First-principles data

Y10Ge3Sb3 (P-62m, No. 189) was studied in r2SCAN, where its average QTAIM atomic volume of Y equals 19.5 Å3, its average QTAIM atomic volume of Ge equals 35.9 Å3 and its average QTAIM atomic volume of Sb equals 39.0 Å3.